Simulation summary

r2SCAN run on Sn2NiF6 in P-3, 2D form, 1-layer slab finished: VBM depth below vacuum = 7.0 eV
HSE06 run on (110) Sr3CaS4 surface in P4/mmm, t_film = 8.8 Å finished: VBM depth below vacuum = 5.2 eV
HSE06 run on (010) BaCaSi surface in Pnma, t_film = 7.5 Å finished: VBM depth below vacuum = 3.0 eV
LDA run on (100) Pb4Se3Te surface in Imm2, t_film = 6.2 Å finished: VBM depth below vacuum = 4.7 eV
PBEsol run on (10-10) CaZnO2 surface in P3121, t_film = 15.7 Å finished: VBM depth below vacuum = 4.7 eV
r2SCAN run on AgTl2VCl6, (10-10) film, about 12 Å thick (on the ordered crystal's own axes), with F for the outermost Cl finished: VBM depth below vacuum = 5.4 eV
PBEsol run on (100) stannite Cu2HgGeTe4 surface, t_film = 9.2 Å finished: VBM depth below vacuum = 4.8 eV
EV93 run on BaCaAsF, (101) slab, ≈8-Å-thick layer, indices in the ordered crystal's lattice basis finished: VBM depth below vacuum = 3.1 eV
HSE06+D3 run on MgSnSi2O6 in R3, 2D form, 2-layer stack (remark: doubtful) finished: VBM depth below vacuum = 4.2 eV
HSE06 run on (110) Rb2Co2NiS4 surface in Fmmm, t_film = 9.8 Å finished: VBM depth below vacuum = 4.2 eV
HSE06 run on (11-20) CsScCdBr6 surface in P312, t_film = 7.0 Å finished: VBM depth below vacuum = 7.8 eV
r2SCAN run on (100) BPSe4 surface in I-4, t_film = 5.6 Å finished: VBM depth below vacuum = 5.9 eV